Q: What does TM give for Co<sub>8</sub>Pt (I4/mmm, no. 139)?
A: The magnetization M is 1.60 μB per atom.

Q: What does HSE06+D3(BJ) give for 2H-tantalum(IV) sulfide (P6<sub>3</sub>/mmc, no. 194) (uniaxial strain ∥ [1-100]: -1.2%)?
A: The calculated electronic band gap is 0.00 eV.

Task: estimate the optPBE-vdW result for Hf2Re3Fe (R-3m).
Answer: magnetization M 0.39 μB per atom

Q: What does PET-OMat-S (machine-learned potential) give for In<sub>2</sub>Ga<sub>2</sub>Bi<sub>2</sub>AsSb (C2, no. 5)?
A: The Voigt–Reuss–Hill shear modulus is 20.47 GPa, the VRH Young's modulus is 51.93 GPa, the Poisson's ratio (Voigt–Reuss–Hill average) is 0.268, the longitudinal wave velocity of the polycrystalline aggregate is 3.240 km s⁻¹, the S-wave velocity of the polycrystalline material is 1.824 km s⁻¹ and the Debye temperature from elastic wave velocities is 188.0 K.

Q: What does EAM (force field) give for Ti3Ag2Al (P4/mmm)?
A: The average volume per atom is 17.6 A^3/atom.

Q: What does PBEsol+D3 give for MgHg<sub>5</sub>S<sub>2</sub>Te<sub>4</sub> (P3m1, no. 156)?
A: The average volume per atom is 29.5 A^3/atom.

Q: What does PBEsol give for MgLa<sub>2</sub>Cu<sub>3</sub>Al<sub>4</sub> (P-4m2, no. 115)?
A: The enthalpy of formation is -0.32 eV atom⁻¹.

Task: estimate the PET-OMat-S (machine-learned potential) result for Y<sub>3</sub>B (R-3m, no. 166).
Answer: enthalpy of formation 0.09 eV atom⁻¹

Task: estimate the PBEsol result for Cu<sub>2</sub>Al<sub>2</sub>Se<sub>2</sub>TeS (P1, no. 1).
Answer: average volume per atom 21.7 A^3/atom

Q: What does HSE12 give for ZrNbGa4 (P6/mmm)?
A: The DOS near E<sub>F</sub> (about ±0.2 eV) is 0.713 states/eV per atom.

Task: estimate the MACE-MPA-0 (machine-learned potential) result for MnCo2Ir2ZnGa2 (P4mm).
Answer: wavenumber of the lowest-lying optical phonon at the Brillouin zone centre (negative if imaginary) 93.58 cm-1

Task: estimate the PBEsol result for Ba2MnCrO6 (Fm-3m) (at 10 GPa).
Answer: magnetization M 0.44 μB per atom